- Zn$_4$Se$_2$TeS (Pm): SevenNet-0+D3(BJ) (machine-learned potential) ΔE$_{mix}$ vs. R3m Zn$_2$SeTe and R3m Zn$_2$SeS 18.16 meV/atom
- Zn$_8$Se$_4$TeS$_3$ (R3m): AM05 (remark: doubtful: it includes the strain energy of another functional's geometry) ΔE$_{mix}$ vs. R3m Zn$_2$SeTe and R3m Zn$_2$SeS 13.38 meV/atom